Computed values

Task: estimate the r2SCAN result for AcLuNa2Se4 [P2/m].
Answer: Lu-site bond length averaged over the 6 nearest neighbours 2.874 Å

Q: What does r2SCAN give for Li2LuSe4Y [P2/m]?
A: The Lu-site bond length averaged over the 6 nearest neighbours is 2.812 Å.

Q: What does HSE06 give for AlLuO3 [P2_1/m]?
A: The Lu-site bond length averaged over the 6 nearest neighbours is 2.230 Å.

Task: estimate the r2SCAN result for M'-type LuO4Ta.
Answer: Lu-site bond length averaged over the 6 nearest neighbours 2.278 Å

Task: estimate the PBEsol result for AsLuS2 [Cm].
Answer: Lu-site bond length averaged over the 6 nearest neighbours 2.649 Å

Task: estimate the r2SCAN result for AlGaLu2N4 [C2/m].
Answer: Lu-site bond length averaged over the 6 nearest neighbours 2.301 Å

Task: estimate the r2SCAN result for LuNa2S3ScSe [Pm].
Answer: Lu-site bond length averaged over the 6 nearest neighbours 2.697 Å